First-principles data

Mg2TiO4 [P4122], -1.5% biaxial strain in the (001) plane / r²SCAN / mean electron mass 3.17 m_e
orthorhombic RuCu3Al8 [C222, #21], ε_biax = +1% in the (010) plane / DFT-LDA / volume 14.6 Å³/atom
WTi3O8 [Cm], -1.6% biaxial strain in the (001) plane / DFT-LDA / density of states within about 0.4 eV of the Fermi level 0.219 states/eV per atom / energy relative to the unstrained cell 7.315 meV/atom / mean in-plane stress, positive in tension -6.232 GPa
trigonal MoTiS4 [P-3m1, #164], ε_biax = -1.5% in the (0001) plane / GFN1-xTB (tight binding) (remark: doubtful: it relaxed to a cell whose proportions differ from the given one's by over 8%) / energy relative to the unstrained cell 4.421 meV/atom / mean in-plane stress, positive in tension -2.889 GPa